Simulation summary

Crystal, System, Theory, Remark, Shortest bond length Ru-H [Å], Longest bond length Ru-H [Å], Shortest bond length Ru-Ru [Å], Longest bond length Ru-Ru [Å], Bond length Ru-Mo (to the adsorbate) [Å]
Ru(0001) surface with a monolayer of hydrogen adsorbed at fcc hollow sites, "surface Ru atom (bonded to 2 H and 9 Ru, and to Mo of the adsorbate; 0.7 Å above the adsorbate-free surface's top heavy atom) beside reacted Mo(NMe2)4 (turned into C8H25MoN4 (with H from the slab, on Ru)), 0.99 nm⁻² coverage", r2SCAN+rVV10, other products may be lower, 1.81, 1.82, 2.70, 3.25, 2.31